Simulation summary

| formula | case | theory | remark | electron affinity [eV] |
|---|---|---|---|---|
| CuBr | sheet | DFT-PBE | - | 3.68 |
| ordered W0.5Mo0.5Te2 | two-dimensional crystal, biaxial in-plane strain ε = +0.8% | DFT (LDA) | - | 3.93 |
| In3GaTe2Se2 | two-dimensional crystal, -2% in-plane uniaxial strain perpendicular to the shortest lattice vector | DFT (LDA) | doubtful | 4.53 |
| ordered W0.5Mo0.5S2 | two-dimensional crystal | LAK | - | 4.05 |
| Al4TeSeS2 | two-dimensional crystal | WC | doubtful | 3.80 |
| PtSSe | two-dimensional crystal | WC | doubtful | 4.73 |
| GeSb2SeTe3 | two-dimensional crystal, biaxial in-plane strain ε = -1.2% | RPBE | doubtful | 4.30 |
| NiPtO4 | sheet | DFT-PBE | - | 6.74 |